formula & case & method & remark & minimum log10 ratio of the uptake rate on Ru(0001) to that on SiO$_{2}$ at 150 °C & log10(uptake rate on Ru(0001) / uptake rate on SiO$_{2}$) at 150 °C, upper limit \\
\hline
bare ruthenium(0001) versus amorphous SiO$_{2}$, OH coverage 4.1 nm⁻² & initial uptake of (1-ethyl-1,4-cyclohexadiene)(ethylbenzene)ruthenium after the inhibitor acetic acid (100 Pa; a layer with a one-molecule gap in each cell wherever it stays), gas-phase precursor at a pressure of 10 Pa & transition-state theory on optB88-vdW//r²SCAN+rVV10 (no better than guessing on published processes) & r2SCAN+rVV10 missed its lab check on sticking probabilities; first steps on ideal surfaces, not a film's selectivity; one patch of a glass that a learned potential made; the limits are for a further step that takes 1 s or no time; the reference surface relaxed to a lower form; the slab has a lower form; this approach missed its lab check on selectivity; uptake on Ru(0001) is rough; uptake on SiO2 is rough & -14.6 & -9.9 \\